{"compound": "diamond (C)", "system": "defect pair of substitutional germanium and a vacancy, charge +1, spin 1/2, about C2h symmetry, nucleus: C with 4 C at 1.51 to 1.55 Å, 1.51 Å from the atom with the most spin, mean of 4 alike", "method": "hybrid DFT (HSE06)", "smallest-magnitude principal component of the carbon-13 HFC tensor [MHz]": -3.82, "principal ¹³C hyperfine coupling constant of intermediate magnitude [MHz]": -8.93, "¹³C hyperfine principal value A_zz (largest in magnitude) [MHz]": -9.26, "part of the ¹³C hyperfine constant a_iso due to core-electron spin polarization [MHz]": -0.66}